- CuZnAs (P-3m1), (0001) surface, 7.2 Å film: WC (remark: doubtful: it includes the strain energy of another functional's geometry) surface energy 0.47 J/m2
- O7Sc2Zr2 (C2/m): DFT-r2SCAN volume 14.7 Å³/atom